Calculated properties

AlMe2(OiPr) adsorbed on dried amorphous SiO2, with strained, exposed Si and 1.4 free OH per nm², coverage 0.69 per nm², reacted: its Al on 1 O, its O on 1 Si, inserted into a surface bond, and in the surface 1 Si-O bond opened by rev-vdW-DF2//r2SCAN+rVV10 (remark: the same calculation in r2SCAN+rVV10 missed its lab check; one small patch, and a learned potential made the glass; counts from the monomer, though the vapour can be largely dimers; the surface is metastable, as it has a lower form; other products may be lower) => reactive adsorption energy from the gas (negative if exothermic) -3.23 eV